DFT results

Within r2SCAN+rVV10, the band of the Si-O stretch of O bonded to Hf and Si (the higher in wavenumber of 2 such; one mode per cell) at the reacting site after the step O-H* + O-Hf(NEtMe)3* → (O)2Hf(NEtMe)2* + HNEtMe (earlier: Hf(NEtMe)4 binds at O-H and loses NEtMe as HNEtMe) on a-SiO2 (4.1 OH/nm²) (A_cell = 1.5 nm²) (remark: one small patch, and a learned potential made the glass; the product may have lower forms) is found to have a proportion of the band due to the named motion of 58 %.